{"formula": "the product complex of the gas-phase protolysis Cu(dmap)2 + HCl → Cu(dmap)Cl + Hdmap", "case": "doublet; Hdmap: 1-dimethylamino-2-propanol, dmap: 1-dimethylamino-2-propoxide", "xc": "ωB97M-V//ωB97X-D3(BJ)", "remark": "not checked against measurements", "relative enthalpy at 298 K (vs. separated reactants) [kJ mol⁻¹]": -120.7}
{"formula": "intermediate of the gas-phase oxidative addition Ru(Me-amd)2(CO) + H2 → RuH2(Me-amd)2(CO)", "case": "singlet, with both the old and the new bonds; Me-amd: N,N'-dimethylacetamidinate", "xc": "PW6B95-D3(BJ)//ωB97X-D3(BJ)", "remark": "not checked against measurements", "relative enthalpy at 298 K (vs. separated reactants) [kJ mol⁻¹]": -51.2}
{"formula": "reactant complex of the gas-phase reaction Ru(cyclo[CHCHCHCHN])(EtCp) + SiF(OSiH3)3 → Ru(EtCp)F + Si(OSiH3)3(cyclo[NCHCHCHCH])", "case": "singlet; second reactant: a molecular model of a fluoride; surface modeled: silica", "xc": "PW6B95-D3(BJ)//ωB97X-D3(BJ)", "remark": "not checked against measurements", "relative enthalpy at 298 K (vs. separated reactants) [kJ mol⁻¹]": -36.9}
{"formula": "intermediate of the gas-phase abstraction MoO2I2 + SiCl3 → MoO2I + SiCl3I", "case": "doublet, with both the old and the new bonds", "xc": "r2SCAN-D4//ωB97X-D3(BJ)", "remark": "not checked against measurements", "relative enthalpy at 298 K (vs. separated reactants) [kJ mol⁻¹]": -41.2}
{"formula": "reactant-side complex in the gas-phase protolytic ligand exchange WF6 + HN(CH3)2 → W(N(CH3)2)F5 + HF", "case": "spin-zero state", "xc": "r2SCAN-D4//ωB97X-D3(BJ)", "remark": "not checked against measurements", "relative enthalpy at 298 K (vs. separated reactants) [kJ mol⁻¹]": -63.6}
{"formula": "reactant complex of the gas-phase ligand exchange Cu(Me-amd) + BH3 → CuH + BH2N(C(CH3)(NCH3))(CH3)", "case": "singlet; Me-amd: N,N'-dimethylacetamidinate", "xc": "PBE0-D3(BJ)//ωB97X-D3(BJ)", "remark": "not checked against measurements", "relative enthalpy at 298 K (vs. separated reactants) [kJ mol⁻¹]": -127.6}
{"formula": "reactant complex of the gas-phase oxygen transfer MoCl4 + N2O → MoOCl4 + N2", "case": "triplet state", "xc": "PBE0-D3(BJ)//ωB97X-D3(BJ)", "remark": "not checked against measurements", "relative enthalpy at 298 K (vs. separated reactants) [kJ mol⁻¹]": -11.4}
{"formula": "product complex of the gas-phase reaction Al(CH3CH(CH3)O)(CH3)2 + B(OH)(OSiH3)2 → Al(OB(OSiH3)2)(CH3)2 + CH3CH(CH3)OH", "case": "singlet; second reactant: a molecular model of boron's hydroxyl; surface modeled: silica", "xc": "PBE0-D3(BJ)//ωB97X-D3(BJ)", "remark": "not checked against measurements", "relative enthalpy at 298 K (vs. separated reactants) [kJ mol⁻¹]": -136.4}
{"formula": "pre-reaction complex of the gas-phase insertion WO2Cl2 + SiF2 → WO2(SiClF2)Cl", "case": "spin-zero state", "xc": "r2SCAN-D4//ωB97X-D3(BJ)", "remark": "not checked against measurements", "relative enthalpy at 298 K (vs. separated reactants) [kJ mol⁻¹]": -52.4}
{"formula": "intermediate formed when NbCl5 undergoes gas-phase ligand exchange with Al(CH3)3 to yield Nb(CH3)Cl4 and Al(CH3)2Cl", "case": "singlet state, old and new bonds both present", "xc": "ωB97M-V//ωB97X-D3(BJ)", "remark": "not checked against measurements", "relative enthalpy at 298 K (vs. separated reactants) [kJ mol⁻¹]": -80.9}
{"formula": "product complex of the gas-phase reaction WF6 + Si(OOH)(OSiH3)3 → W(OOSi(OSiH3)3)F5 + HF", "case": "singlet; second reactant: a molecular model of a hydroperoxide; surface modeled: silica", "xc": "PW6B95-D3(BJ)//ωB97X-D3(BJ)", "remark": "not checked against measurements", "relative enthalpy at 298 K (vs. separated reactants) [kJ mol⁻¹]": -17.5}
{"formula": "reactant complex of the gas-phase abstraction Ir(EtCp)(chd) + CH3 → Ir(cyclo[CH2CHCHCHCHCH])(EtCp) + CH4", "case": "doublet; chd: 1,3-cyclohexadiene", "xc": "PBE0-D3(BJ)//ωB97X-D3(BJ)", "remark": "not checked against measurements", "relative enthalpy at 298 K (vs. separated reactants) [kJ mol⁻¹]": -2.4}
{"formula": "intermediate of the gas-phase reaction HN(CH3)2 + Si(OH)(OSiH3)3 → H2O + Si(OSiH3)3(N(CH3)2)", "case": "singlet, whose only reacting bonds are the old H-N and the new Si-N; second reactant: a molecular model of a lone silanol; surface modeled: silica", "xc": "PBE0-D3(BJ)//ωB97X-D3(BJ)", "remark": "not checked against measurements", "relative enthalpy at 298 K (vs. separated reactants) [kJ mol⁻¹]": 78.4}
{"formula": "prereaction complex for gas-phase formation of Pt(C2H5)(CH3)2I from Pt(CH3)2 and CH3CH2I by oxidative addition (OA)", "case": "spin-zero state", "xc": "PBE0-D3(BJ)//ωB97X-D3(BJ)", "remark": "not checked against measurements", "relative enthalpy at 298 K (vs. separated reactants) [kJ mol⁻¹]": -72.1}
{"formula": "prereaction complex for gas-phase formation of RhH(SiHCl2)Cl(PF3)2 from RhCl(PF3)2 and SiH2Cl2 by oxidative addition (OA)", "case": "spin-zero state", "xc": "PBE0-D3(BJ)//ωB97X-D3(BJ)", "remark": "not checked against measurements", "relative enthalpy at 298 K (vs. separated reactants) [kJ mol⁻¹]": -72.8}
{"formula": "reactant complex of the gas-phase reaction NH3 + Si(OH)3(Si(OH)3) → SiH(OH)3 + Si(OH)3(NH2)", "case": "singlet; second reactant: a molecular model of an oxygen vacancy, which is an Si-Si bond; surface modeled: silica", "xc": "r2SCAN-D4//ωB97X-D3(BJ)", "remark": "not checked against measurements", "relative enthalpy at 298 K (vs. separated reactants) [kJ mol⁻¹]": -43.7}
{"formula": "an intermediate of the gas-phase protolysis PtCl2(CO)2 + CH3OH → Pt(CH3O)Cl(CO)2 + HCl", "case": "singlet, whose only reacting bonds are the old H-O and the new Pt-O", "xc": "r2SCAN-D4//ωB97X-D3(BJ)", "remark": "not checked against measurements", "relative enthalpy at 298 K (vs. separated reactants) [kJ mol⁻¹]": 66.2}
{"formula": "pre-reaction complex of the gas-phase insertion ScBr3 + SiCl2 → Sc(SiBrCl2)Br2", "case": "spin-zero state", "xc": "PBE0-D3(BJ)//ωB97X-D3(BJ)", "remark": "not checked against measurements", "relative enthalpy at 298 K (vs. separated reactants) [kJ mol⁻¹]": -130.4}
{"formula": "the reactant complex of the gas-phase protolysis Ir(EtCp)(cod) + HCOOH → Ir(HCOO)(cod) + EtCpH", "case": "singlet; EtCpH: 1-ethylcyclopentadiene, cod: 1,5-cyclooctadiene", "xc": "ωB97M-V//ωB97X-D3(BJ)", "remark": "not checked against measurements", "relative enthalpy at 298 K (vs. separated reactants) [kJ mol⁻¹]": -38.5}
{"formula": "pre-reaction complex of the gas-phase ligand exchange ZrCl4 + Zn(C2H5)2 → Zr(C2H5)Cl3 + Zn(C2H5)Cl", "case": "spin-zero state", "xc": "PBE0-D3(BJ)//ωB97X-D3(BJ)", "remark": "not checked against measurements", "relative enthalpy at 298 K (vs. separated reactants) [kJ mol⁻¹]": -26.3}
{"formula": "product complex of the gas-phase abstraction Pt(CH3)2(cod) + OH → Pt(CH2)(CH3)(cod) + H2O", "case": "doublet; cod: 1,5-cyclooctadiene", "xc": "PW6B95-D3(BJ)//ωB97X-D3(BJ)", "remark": "not checked against measurements", "relative enthalpy at 298 K (vs. separated reactants) [kJ mol⁻¹]": -108.6}
{"formula": "reactant complex for gas-phase abstraction from MoOF4 by atomic hydrogen to give MoOF3 and HF", "case": "multiplicity = 2", "xc": "PW6B95-D3(BJ)//ωB97X-D3(BJ)", "remark": "not checked against measurements", "relative enthalpy at 298 K (vs. separated reactants) [kJ mol⁻¹]": 0.4}
{"formula": "an intermediate of the gas-phase oxidative addition Co(CO)3 + H2 → CoH2(CO)3", "case": "doublet, with both the old and the new bonds", "xc": "PW6B95-D3(BJ)//ωB97X-D3(BJ)", "remark": "not checked against measurements", "relative enthalpy at 298 K (vs. separated reactants) [kJ mol⁻¹]": -23.3}
{"formula": "reactant complex of the gas-phase reaction Al(CH3CH(CH3)O)(CH3)2 + cyclo[OSiH2OSiH2OSiH2OSiH2] → Al(OSiH2OSiH2OSiH2OSiH2CH3)(CH3CH(CH3)O)(CH3)", "case": "singlet; second reactant: a molecular model of a siloxane ring of four Si; surface modeled: silica", "xc": "ωB97M-V//ωB97X-D3(BJ)", "remark": "not checked against measurements", "relative enthalpy at 298 K (vs. separated reactants) [kJ mol⁻¹]": -98.1}
{"formula": "product complex of the gas-phase protolysis Ir(EtCp)(cod) + HI → Ir(cod)I + EtCpH", "case": "singlet; EtCpH: 1-ethylcyclopentadiene, cod: 1,5-cyclooctadiene", "xc": "r2SCAN-D4//ωB97X-D3(BJ)", "remark": "not checked against measurements", "relative enthalpy at 298 K (vs. separated reactants) [kJ mol⁻¹]": -53.3}
{"formula": "product complex (PC) for the ligand exchange Ga(CH3)3(g) + AlH3(g) → GaH(CH3)2(g) + AlH2(CH3)(g)", "case": "spin-zero state", "xc": "r2SCAN-D4//ωB97X-D3(BJ)", "remark": "not checked against measurements", "relative enthalpy at 298 K (vs. separated reactants) [kJ mol⁻¹]": -150.3}
{"formula": "product complex of the gas-phase reaction Si(CH3)2(N(CH3)2)2 + HOSiH2OSiH2OH → Si(CH3)2(N(CH3)2)(OSiH2OSiH2OH) + HN(CH3)2", "case": "singlet; path: proton relay through the neighboring OH; second reactant: a molecular model of a pair of neighbouring silanols; surface modeled: silica", "xc": "PW6B95-D3(BJ)//ωB97X-D3(BJ)", "remark": "not checked against measurements", "relative enthalpy at 298 K (vs. separated reactants) [kJ mol⁻¹]": -127.2}
{"formula": "reactant complex of the gas-phase ligand exchange Pt(acac)2 + AlH3 → PtH(acac) + AlH2(acac)", "case": "singlet; acac: acetylacetonate", "xc": "PBE0-D3(BJ)//ωB97X-D3(BJ)", "remark": "not checked against measurements", "relative enthalpy at 298 K (vs. separated reactants) [kJ mol⁻¹]": -77.8}
{"formula": "the product complex of the gas-phase ligand exchange Ru(C2H5)Cp(CO)2 + AlH3 → RuHCp(CO)2 + AlH2(C2H5)", "case": "singlet", "xc": "PW6B95-D3(BJ)//ωB97X-D3(BJ)", "remark": "not checked against measurements", "relative enthalpy at 298 K (vs. separated reactants) [kJ mol⁻¹]": -120.8}
{"formula": "complex formed between HfI4 and Si(NH2)4 in the gas phase before they react to yield Hf(NH2)I3 and SiI(NH2)3", "case": "singlet; second reactant: a molecular model of an amino group; surface modeled: silicon nitride", "xc": "r2SCAN-D4//ωB97X-D3(BJ)", "remark": "not checked against measurements", "relative enthalpy at 298 K (vs. separated reactants) [kJ mol⁻¹]": -144.0}
{"formula": "the product complex of the gas-phase ligand exchange MoF5 + SiH2Cl2 → MoClF4 + SiH2ClF", "case": "doublet", "xc": "PW6B95-D3(BJ)//ωB97X-D3(BJ)", "remark": "not checked against measurements", "relative enthalpy at 298 K (vs. separated reactants) [kJ mol⁻¹]": -74.6}
{"formula": "intermediate formed when TiBr4 undergoes gas-phase ligand exchange with Al(CH3)2Cl to yield TiBr3Cl and Al(CH3)2Br", "case": "singlet state, old and new bonds both present", "xc": "ωB97M-V//ωB97X-D3(BJ)", "remark": "not checked against measurements", "relative enthalpy at 298 K (vs. separated reactants) [kJ mol⁻¹]": -43.9}